First-principles data

The band of the symmetric Si-H stretch of SiH3 bonded to Ge (2 modes per cell) at the reacting site after the step Si2H6(g) → SiH3* + SiH3* (at two bonded surface atoms (bare Ge and bare Ge)) on otherwise H-covered Si(110) (1.3 nm² cell) was studied in DFT (PBEsol) (remark: not checked against measurements; the product may have lower forms), where its IR intensity per cell with the field normal to the surface equals 34 km/mol. The band of the bend of OH bonded to Si (the higher in wavenumber of 2 such; 7 modes per cell) on α-quartz SiO2(0001) with 9.7 geminal silanols per nm² (1.4 nm² surface cell) was studied in DFT (PBEsol) (remark: not checked against measurements; rough, from few k-points), where its in-plane infrared intensity I_x + I_y per cell equals 1000 km/mol. Within DFT (PBEsol), the band of the bend of NH bonded to two Si (one mode per cell) at the reacting site after the step N-H* + Hf(OMe)4 → N-Hf(OMe)3* + MeOH on β-Si₃N₄(0001) with 6.0 NH₂/nm² and 6.0 NH/nm² (1.5 nm² surface cell) (remark: not checked against measurements; the product may have lower forms) is found to have an IR intensity per cell with the field normal to the surface of 20 km/mol. The band of the bend of OH bonded to two Al and Hf (the higher in wavenumber of 2 such; 2 modes per cell) at the reacting site after the step O-HfCl3* + H2O → O-HfCl2(OH)* + HCl (earlier: HfCl4 binds at O-H and loses Cl as HCl) on hydroxylated α-Al2O3(0001), with 15.3 bridging OH per nm² (1.4 nm² cell) was studied in DFT (PBEsol) (remark: not checked against measurements; the product may have lower forms), where its IR intensity per cell with the field normal to the surface equals 73 km/mol.